Simulation summary

Formula & Functional & Remark & max. N-C bond length (adsorbate) [Å] & Length of the C–C bond in the adsorbed state [Å] \\
\hline
BHN(C(CH$_3$)(NCH$_3$))(CH$_3$)/Ru(10$\bar{1}$1) & rev-vdW-DF2 & some starts fell apart, so it may be short-lived & 1.48 & 1.51 \\